Simulation summary

crystal & symmetry & functional & energy width ΔE of the hyperbolic window [eV] & average interband contribution to Im(ε) in the 800–2500 nm range \\
\hline
IrCaSr$_{2}$ & Pnma, orthorhombic & r2SCAN & 0.00 & 22 \\
PdIrLaGe$_{2}$ & P4/nmm, tetragonal & r2SCAN & 0.00 & 41 \\
V$_{3}$TiC$_{2}$As$_{2}$ & P3m1, trigonal & r2SCAN & 0.00 & 44 \\
Ga$_{4}$Zn$_{3}$Ag$_{4}$ & Pmmm, orthorhombic & r2SCAN & 0.00 & 68 \\
ScCu4Ga2 & R-3m & r2SCAN & 0.00 & 49 \\
Ba4Pt2I & R-3m & r²SCAN+rVV10 & 0.26 & 15 \\
La3MgIn2 & P-3m1 & r2SCAN & 0.00 & 34 \\
Y3Sc7Ni4 & C2/m & r2SCAN & 0.00 & 35 \\
Sn$_{2}$CuNi & P2$_{1}$/m, monoclinic & r2SCAN & 0.00 & 52 \\
Co$_{2}$FeV & P4/mmm, tetragonal & r2SCAN & 0.00 & 31 \\
Mg3Pd2 & R-3 & r2SCAN & 0.00 & 32 \\
In$_{9}$Mg$_{3}$Ba & C2/m, monoclinic & r2SCAN & 0.00 & 69 \\
Al$_{5}$AgY$_{6}$ & Cmmm, orthorhombic & r2SCAN & 0.00 & 21 \\
GaIn$_{3}$Pt$_{2}$Ca$_{2}$ & Cm, monoclinic & r2SCAN & 0.00 & 25 \\
Ga$_{2}$Sr$_{3}$ & C2/c, monoclinic & r2SCAN & 0.00 & 26 \\
Zr$_{2}$Sc$_{3}$CaN$_{6}$ & C2/m, monoclinic & r2SCAN & 0.00 & 1.3 \\